DFT results

GeTe, sheet
functional: HSE03
electron affinity: 3.37 eV

molybdic oxide, ultrathin sheet
functional: DFT-PBE
electron affinity: 6.57 eV

zirconium(IV) selenide, ultrathin sheet
functional: DFT-HSE06
electron affinity: 4.94 eV

Sc2Te3, sheet, -2% uniaxial strain along a shortest lattice vector
functional: DFT-PBE
electron affinity: 4.74 eV